DFT results

Compound & Symmetry & Method & Remark & Result \\
\hline
AlNaP₂S₆ & Fdd2 & r2SCAN & signs depend on the cell's orientation & 13 component of the linear electro-optic tensor r 0.96 pm/V; 33 component of the linear electro-optic tensor r -0.90 pm/V; 23 component of the linear electro-optic tensor r 0.66 pm/V; 51 component of the linear electro-optic tensor r 0.62 pm/V; 42 component of the linear electro-optic tensor r -0.05 pm/V \\
γ-CaSO₄ & P6₄22 & r2SCAN & signs depend on the cell's orientation & 41 component of the linear electro-optic tensor r -0.14 pm/V \\